Formula, System, Method, Remark, Surface-normal component of the infrared intensity per cell [km/mol]
α-cristobalite SiO2(101) surface with 4.9 single silanol groups per nm², "band of the C-O stretch of O bonded to C and Hf (mixed with the rock of CH3 bonded to C; the higher in wavenumber of 2 such; one mode per cell) at the reacting site after the step O-HfCl3* + iPrOH → O-HfCl2(OiPr)* + HCl (earlier: HfCl4 binds at O-H and loses Cl as HCl), 1.6 nm² cell", PBEsol, not checked against measurements; another conformer than in r2SCAN+rVV10; the product may have lower forms, 68